Within GGA-PBE, the (010) surface of AgCuAl in Imm2 (6.3 Å film) is found to have a density of states within about 0.2 eV of the Fermi level of 0.305 states/eV per atom.
V substituting for Mo (site 2 of 2) in δ-MoN in P63mc (1 in 16) was studied in PET-OMAD-S (machine-learned potential), where its substitution energy equals -1.26 eV.
Within GGA-PBE, an antimony-on-tin substitution in SnCdF₆ in #148 (+3% biaxial strain in the (0001) plane, 1/4 doping) is found to have a lattice constant a of 5.812 Å, a lattice constant c of 14.61 Å, a mean distance from the doped site to its 6 nearest neighbours of 2.044 Å and a change in volume per atom of 0.927 %.
Within r²SCAN, a neutral C vacancy (site 4 of 6) in HfSiC2 in P3m1 (36-atom cell, from the pure elements) is found to have a defect formation energy of 2.21 eV.